DFT results

a-InZnO (In:Zn = 1:3), metal with a share of the trapped electrons at an O vacancy (charge 0) by LAK ΔSCF on r2SCAN geometries (remark: not checked against measurements; a learned potential made the glass; most sites may ionize in a larger cell; some sites include a lasting rearrangement of the glass) => mean In 3d core-level binding-energy shift over the 5 sites bonded to 5 O (relative to the In mean in the defect-free film) -0.34 eV